H at an interstitial site near the interface between (001)-oriented bixbyite In2O3 and an amorphous Al2O3 overlayer, 0.9 Å into the bixbyite In2O3 from interface 1, bonded to 1 O at charge +1, bonded to 1 Al + 1 In at charge -1; TASK (remark: one site in one model; shallow levels aren't counted; includes a wider rearrangement of the stack; its depth differs with its charge); stable defect charge q over the entire band gap of bixbyite-type In2O3: 1 e
rock salt GaN with Li on 12.5% of the cation sites and Si on 25% of the cation sites, stress-free, one quasi-random Ga30Si12Li6N48 cell; r2SCAN+rVV10; N effective coordination number: 5.0; average first-shell bond length of N: 2.011 Å
arsenic on the gallium site near the Al2O3/arsenic-terminated In0.5Ga0.5As(001) interface, 5.4 Å into the In0.5Ga0.5As from interface 2, the lower As-terminated (001) face of In0.5Ga0.5As against Al2O3, at a site bonded to 4 As; HISS (remark: one site in one model; one charge is only metastable; not converged with the cell's size; the same calculation in HSE06 missed its lab check); ε(0/-2) − E_VBM, In0.5Ga0.5As: 1.02 eV
diamond cubic Si (space group Fd-3m), pair made of substitutional selenium and substitutional aluminum (Se_Si–Al_Si), in its lowest form at each charge; hybrid DFT (HSE06); lowest eigenvalue of the elastic dipole tensor in charge state 0 (positive for lattice expansion): 1.8 eV; P2 (q = 0), elastic dipole tensor eigenvalue with P1 ≤ P2 ≤ P3 (positive for expansion): 6.9 eV; P1 in the 0 charge state (elastic dipole principal values ordered P1 ≥ P2 ≥ P3, positive for dilatation of the crystal): 6.9 eV
polar Pca2₁ ZrO2 containing Eu on 6.25% of cation sites together with compensating O-site vacancies on 1.56% of O sites, stress-free, one quasi-random Zr30Eu2O63 cell; DFT (LDA) (remark: not checked against measurements); mean high-frequency relative permittivity: 5.41
amorphous In-Ga-Zn oxide (In:Ga:Zn = 1:3:2), In atom (with a share of the trapped electrons; neighbours O at 2.08, 2.16, 2.24 and 2.33 Å; nearest metal In at 2.91 Å; 1.9 Å from the defect) at an O vacancy with one H 2.5 Å away (charge -1; as H on metal; the missing O was bonded to 2 In, 1 Ga and 1 Zn; the metals nearest to the vacant site are In at 1.8 Å, In at 1.9 Å, Ga at 2.3 Å, Zn at 2.5 Å and Zn at 3.7 Å); r2SCAN ΔSCF (remark: not checked against measurements; a learned potential made the glass; metals trap two of the electrons, and in HSE06 such forms are almost never as stable as charge +1; without the cell's charged background, about 0.2 eV higher per unit of positive charge); In 3d core-level shift (CLS) from the mean In binding energy in the pristine film: -0.35 eV
3C-GaP, pair made of a missing phosphorus atom and substitutional nitrogen on the phosphorus site (v_P–N_P), charge -1; DFT (r2SCAN); QTAIM charge of a single Ga atom 5.7 Å away from the defect centre: 0.79 e; QTAIM charge of a single P atom 5.8 Å away from the defect centre: -0.80 e; QTAIM charge of a single Ga atom 6.4 Å away from the defect centre: 0.79 e
ordered Ga0.25Al0.75P (space group P-43m), substitutional tungsten on the gallium site (W_Ga), an ordered alloy; DFT (r2SCAN) (remark: the spin is unsure); number of unpaired electrons in the +2 charge state: 1; number of unpaired electrons in the +1 charge state: 2; number of unpaired electrons in the -1 charge state: 0.0; W site-projected magnetic moment inside the PAW augmentation sphere, defect charge +2: 0.83 μB; W site-projected magnetic moment inside the PAW augmentation sphere, defect charge +1: 1.54 μB
substitutional Al on an Ga site near the amorphous HfO2/amorphous InGaZnO4 interface, 2.9 Å into the amorphous InGaZnO4 from interface 1; HISS (remark: one site in one model; a metastable level in HSE06; the same calculation in HSE06 missed its lab check); (+1/0) charge transition level above the a-InGaZnO4 VBM: 1.33 eV
fluorinated α-Al2O3(0001) with 15.3 bridging F per nm², recoil ejection of F from the surface, kick 25° from the outward normal at a random open azimuth to the F atom, which has 2 F-Al bonds to the surface and is outermost, 1.37 nm² cell at 0 K, one trajectory after a recoil of 9.549 eV; r2SCAN molecular dynamics; PE gain (t = 67.68 fs): 7.78 eV
a single Sn adatom at a B step (with a triangular microfacet) of Rh(111); transition-state theory on r2SCAN+rVV10 with PBEsol's prefactor (remark: this method missed its lab check on barriers; the slab's magnetism may be an artefact; only a scale, as the barrier is under 3 kT); adatom jump rate per path on the terrace at 400 °C: 1.2e+11 s⁻¹
CH3CH(CH3)OH* → CH3CH(CH3)O* + H* on Pt(111); harmonic transition-state theory on RPBE//rev-vdW-DF2; log10 kb (s⁻¹ per site, unit coverages) at 300 °C: 11.6; reactive sticking coefficient at 300 °C (log10): -13.1
amorphous oxide of Ga and Zn in the atomic ratio 5:1, Ga atom (bonded to 4 O at 1.81 to 1.87 Å) (the 3rd highest in coupling of 3 such), defect-free, quenched sample 5; HSE06 on r2SCAN geometries (remark: such values missed their lab check; a learned potential made the glass); ⁷¹Ga quadrupole coupling C_Q (eQV_zz/h): -16.1 MHz
zinc-blende GaAs (space group F-43m), interstitial Pt, neutral; PBEsol (partly with r2SCAN force constants) + T-matrix and Boltzmann transport (remark: the same calculation in r2SCAN missed its lab check; rough, as an atom is too loosely held to be harmonic); phonon thermal conductivity at 300 K and a defect density of 1 × 10¹⁷ cm⁻³: 35.8 W m⁻¹ K⁻¹; phonon heat conductivity for 1 × 10¹⁸ defects per cubic centimetre at 300 K: 34.7 W m⁻¹ K⁻¹; κ_lat(300 K) at a defect concentration of 1×10¹⁹ cm⁻³: 28.6 W m⁻¹ K⁻¹; phononic thermal conductivity at 300 K with 1 × 10²⁰ defects per cubic centimeter: 14.3 W m⁻¹ K⁻¹; κph (T = 300 K, n_def = 1 × 10²¹ cm⁻³): 4.40 W m⁻¹ K⁻¹
monoclinic HfO2(-111) bearing 2.3 terminal OH and 2.3 bridging OH per nm² (hydroxylated), reaction O-H* + SiBr4 → O-SiBr3* + HBr (first ligand exchange), 1.31 nm² cell; r2SCAN+rVV10 (remark: so low a frequency is only rough); imaginary wavenumber of the transition state (lower limit): 33 cm-1
tungstenite (WS2) (space group P63/mmc), substitutional nitrogen on the sulfur site (N_S), net spin 1 μB at charge 0 and 0 μB at charge -1; DD-r2SCAN (remark: depends on the cell's size); acceptor level (−1/0) above Ev: 0.24 eV; acceptor level (−1/0) below Ec: 1.27 eV
amorphous oxide of In and Ga in the atomic ratio 1:2, Ga atom (bonded to 4 O and 1 H; to 4 O without the defect; 1.89 Å from the defect) at an O vacancy holding one H (charge +1; as H on metal; the missing O was bonded to 3 Ga; nearest metals Ga at 1.9 Å, Ga at 1.9 Å, Ga at 2.6 Å, In at 3.2 Å and Ga at 3.3 Å); LAK on r2SCAN geometries (remark: such values missed their lab check; a learned potential made the glass); ⁷¹Ga quadrupole coupling C_Q (eQV_zz/h): 30.1 MHz
cubic Y2O3 (space group Ia-3), Ge on Y's site next to Zr on Y's site, charge -2, on the Y site with 6 O at 2.25 to 2.33 Å and the Y site with 6 O at 2.28 Å, atom: O with 1 Zr at 1.97 Å and 2 Y at 2.21 to 2.32 Å, 2.0 Å from the defect; DFT (r2SCAN); ground-state partial charge on oxygen from Bader analysis: -1.36 e; change in O Bader charge relative to the perfect crystal: 0.11 e
adsorbed 1,5-COD layer on Ir(100), 1.86 nm² cell, cod: 1,5-cyclooctadiene; optB88-vdW//rev-vdW-DF2 (remark: not checked against measurements; a forced packing, past saturation); mean adsorption energy per adsorbate at 3.8 per nm² (negative values mean binding): -1.51 eV; mean adsorption energy per adsorbate at 4.3 per nm² (negative values mean binding): -0.78 eV
amorphous phase of In-Ga-Zn-O with 4:1:1 cation stoichiometry, In atom (neighbours O at 2.06, 2.18, 2.20, 2.20 and 2.55 Å; H at 1.87 Å; nearest metal In at 3.14 Å; 1.87 Å from the defect) at an O vacancy holding two H (charge 0; as two H on metals; the missing O was bonded to 4 In; nearest metals In at 2.1 Å, In at 2.2 Å, In at 2.3 Å, In at 2.4 Å and Ga at 3.2 Å); LAK ΔSCF on r2SCAN geometries (remark: not checked against measurements; a learned potential made the glass); In 3d core-level shift (CLS) from the mean In binding energy in the pristine film: 0.18 eV
W surface vacancy on C11b WSi2(110) with Si/W termination, ideal cut; DFT (PBEsol) (remark: not checked against measurements; this ideal face wouldn't be stable in equilibrium; may not be converged with the cell's size); 300 °C effective formation energy referred to the bulk crystal at stoichiometry: -0.15 eV
c-BN, Sb_i migration, path: the lowest for long-range travel, charge +3; DFT (PBEsol) (remark: depends on the cell's size; not checked against measurements); Em: 6.17 eV
ordered In0.25Al0.75P (space group P-43m), substitutional platinum on the indium site (Pt_In), an ordered alloy; r2SCAN with HSE06 band edges; minimum stable charge q_min: -2 e
Ru(dmbd)(CO)3 adsorbed on Al-terminated RuAl(100) precovered with 22.3 Ru per nm², 1.61 nm² cell, dmbd: 2,3-dimethylbutadiene; rev-vdW-DF2 (remark: this method missed its lab check on clean surfaces; an adsorbed state may be short-lived; it may split as it lands; the search may have missed a lower arrangement of the layer); adsorption energy (negative values indicate binding): -5.43 eV